DFT results

Crystal	Space group	Method	Result
PbSiGe6	I-4	DFT-r2SCAN	calculated density 5.722 g/cm³; average distance from each atom to its closest neighbor 2.474 Å; cell length a 5.797 Å; c-axis lattice parameter 11.59 Å; average bond length from Pb to its 4 closest atoms 2.674 Å; average bond length from Si to its 4 closest atoms 2.435 Å
strontium calcium hafnium oxide SrCaHf3O8	Cm, monoclinic	DFT-r2SCAN	calculated density 6.920 g/cm³; average distance from each atom to its closest neighbor 2.112 Å; cell length a 11.55 Å; length of lattice vector b 6.490 Å; c-axis lattice parameter 5.418 Å; cell angle beta (conventional cell) 110.8 °